compound; system; theory; remark; bonded Cl–Si distance [angstrom]; z − z(top heavy atom of the adsorbate-free surface) [angstrom]
bare Ge(100), with buckled dimers (p(2×2)); "Cl atom (in Cl2Si; bonded to Si; one of 2 alike) of the adsorbed product of the step SiCl3* → SiCl2* + Cl* (earlier: Si2Cl6 dissociates at its bond to SiCl3; SiCl3 = trichlorosilyl), coverage 0.78 per nm²"; r²SCAN+rVV10; the product may have lower forms; 2.05; 3.2